First-principles data

AgSeF5 [Cc] by r2SCAN meta-GGA -> elastic constant (C46) 0.3 GPa
MgZrTeO6 [P-31c] by r2SCAN meta-GGA -> elastic constant (C11) 267 GPa, elastic constant (C12) 131 GPa, elastic constant (C13) 58.9 GPa, elastic constant (C33) 144 GPa, elastic constant (C44) 50.8 GPa, elastic constant (C15) -13.2 GPa
CuNi(SO4)2 [P2_1/c] by r2SCAN+U -> elastic constant (C46) -0.4 GPa
Y4MgGa12 [Im-3m] by r2SCAN meta-GGA -> elastic constant (C11) 109 GPa, elastic constant (C12) 57.7 GPa, elastic constant (C44) 44.5 GPa
Ba2Hf3S8 [C2/m] by r2SCAN+rVV10 -> elastic constant (C46) 3.6 GPa
CdSnF6 [R-3] by r2SCAN meta-GGA -> elastic constant (C11) 32.7 GPa, elastic constant (C12) -3.3 GPa, elastic constant (C13) 18.9 GPa, elastic constant (C33) 54.4 GPa, elastic constant (C44) 31.8 GPa, elastic constant (C14) -14.9 GPa
WMo6 [I4/mmm] by r2SCAN meta-GGA -> elastic constant (C11) 502 GPa, elastic constant (C12) 170 GPa, elastic constant (C13) 168 GPa, elastic constant (C33) 504 GPa, elastic constant (C44) 111 GPa, elastic constant (C66) 113 GPa
BaPd2Ge2 [Cmcm] by r2SCAN meta-GGA -> elastic constant (C11) 131 GPa, elastic constant (C12) 57.2 GPa, elastic constant (C13) 14.6 GPa, elastic constant (C22) 111 GPa, elastic constant (C23) 41.5 GPa, elastic constant (C33) 71.1 GPa
La2YBi3 [Immm] by r2SCAN+rVV10 -> elastic constant (C44) 20.1 GPa, elastic constant (C55) 59.8 GPa, elastic constant (C66) 20.7 GPa
BaIrCuGa2 [P4/mmm] by r2SCAN meta-GGA -> elastic constant (C11) 260 GPa, elastic constant (C12) 8.1 GPa, elastic constant (C13) 16.7 GPa, elastic constant (C33) 163 GPa, elastic constant (C44) 13.4 GPa, elastic constant (C66) 7.6 GPa
CaBi2S4 [Cmcm] by r2SCAN+rVV10 -> elastic constant (C11) 122 GPa, elastic constant (C12) 44.7 GPa, elastic constant (C13) 35.1 GPa, elastic constant (C22) 99.5 GPa, elastic constant (C23) 51.6 GPa, elastic constant (C33) 101 GPa
K17Fe5O16 [Cm] by r2SCAN+U -> elastic constant (C11) 72.8 GPa, elastic constant (C12) 28.6 GPa, elastic constant (C13) 32.2 GPa, elastic constant (C22) 83.3 GPa, elastic constant (C23) 31.3 GPa, elastic constant (C33) 76.9 GPa